First-principles data

DFT (r2SCAN) run on Ni2FeSi (P4/mmm) finished: mean Bader basin volume (Ni) = 10.8 Å³, mean Bader basin volume (Fe) = 10.0 Å³, mean Bader basin volume (Si) = 11.6 Å³
r2SCAN+rVV10 run on Np3UK4S8 (R-3m) finished: mean Bader basin volume (K) = 20.9 Å³, mean Bader basin volume (U) = 21.5 Å³, mean Bader basin volume (Np) = 21.3 Å³, mean Bader basin volume (S) = 32.8 Å³